Calculated properties

amorphous oxide with a metal composition of In:Ga:Zn = 1:3:2, O atom (bonded to 1 In, 1 Ga and 1 Zn at 1.84 to 2.16 Å), defect-free, quenched sample 3
functional: HSE06 on r²SCAN geometries
remark: such values missed their lab check; a learned potential made the glass
¹⁷O C_Q: 4.96 MHz

InGaZnO4 with an amorphous structure, O atom (bonded to 1 In, 1 Ga and 1 Zn; 3.23 Å from the defect) at an O vacancy (charge +2; the missing O was bonded to 3 In; nearest metals In at 2.1 Å, In at 2.2 Å, In at 2.2 Å, Zn at 3.0 Å and In at 3.2 Å)
functional: LAK on r²SCAN geometries
remark: such values missed their lab check; a learned potential made the glass
¹⁷O C_Q: 4.81 MHz

amorphous oxide of In and Ga in the atomic ratio 3:1, O atom (bonded to 4 In at 2.13 to 2.40 Å), defect-free, quenched sample 1
functional: r²SCAN with semicore states
remark: such values missed their lab check; a learned potential made the glass; the sign means little, as η is near 1
¹⁷O C_Q: 2.28 MHz

amorphous oxide with a metal composition of In:Ga:Zn = 3:1:2, O atom (bonded to 1 In, 1 Ga and 2 Zn; 2.99 Å from the defect) at an O vacancy (charge 0; the missing O was bonded to 2 In and 2 Zn; nearest metals Zn at 1.7 Å, In at 2.0 Å, Zn at 2.3 Å, In at 2.5 Å and In at 3.2 Å)
functional: HSE06 on r²SCAN geometries
remark: such values missed their lab check; a learned potential made the glass; it may ionize in a larger cell
¹⁷O C_Q: -3.19 MHz

amorphous oxide with a metal composition of In:Ga:Zn = 4:2:3, O atom (bonded to 2 In and 2 Zn; 3.38 Å from the defect) at an O vacancy holding one H (charge -1; as H on metal; the missing O was bonded to 1 In, 1 Ga and 2 Zn; nearest metals In at 1.4 Å, In at 2.1 Å, In at 2.1 Å, Zn at 3.0 Å and Ga at 3.4 Å)
functional: DFT (r2SCAN)
remark: such values missed their lab check; a learned potential made the glass; metals trap two of the electrons, and in HSE06 such forms are almost never as stable as charge +1
¹⁷O C_Q: -1.89 MHz
EFG asymmetry parameter η: 0.81

amorphous oxide with a metal composition of In:Ga:Zn = 5:1:3, O atom (bonded to 1 In, 1 Ga and 2 Zn; to 1 Ga and 2 Zn without the defect; 2.37 Å from the defect) at an O vacancy holding two H (charge 0; as two H on metals; the missing O was bonded to 3 In and 1 Ga; nearest metals Ga at 1.9 Å, In at 2.3 Å, In at 2.3 Å, In at 2.4 Å and In at 3.5 Å)
functional: DFT (r2SCAN)
remark: such values missed their lab check; a learned potential made the glass
¹⁷O C_Q: -3.02 MHz
EFG asymmetry parameter η: 0.42

amorphous oxide of In and Zn in the atomic ratio 1:3, O atom (bonded to 1 In and 3 Zn; 2.88 Å from the defect) at an O vacancy holding one H (charge -1; as H on metal; the missing O was bonded to 1 In and 3 Zn; nearest metals Zn at 2.0 Å, Zn at 2.1 Å, Zn at 2.4 Å, In at 2.5 Å and Zn at 3.1 Å)
functional: HSE06 on r²SCAN geometries
remark: such values missed their lab check; a learned potential made the glass; it may ionize in a larger cell; metals trap two of the electrons, and in HSE06 such forms are almost never as stable as charge +1; includes a lasting rearrangement of the glass
¹⁷O C_Q: -1.52 MHz

amorphous oxide of Ga and Zn in the atomic ratio 1:5, O atom (bonded to 4 Zn; 3.37 Å from the defect) at an O vacancy holding one H (charge +1; as H on metal; the missing O was bonded to 4 Zn; nearest metals Zn at 1.8 Å, Zn at 1.9 Å, Zn at 1.9 Å, Zn at 2.7 Å and Ga at 3.8 Å)
functional: HSE06 on r²SCAN geometries
remark: such values missed their lab check; a learned potential made the glass
¹⁷O C_Q: -2.97 MHz